Calculated properties

Compound, Symmetry, Functional, Volume [Å³ per atom]
Mg2HfRh4Sn, P4/mmm, r2SCAN meta-GGA, 15.7
SrLa₂Te₃, No. 164, r²SCAN+rVV10, 34.7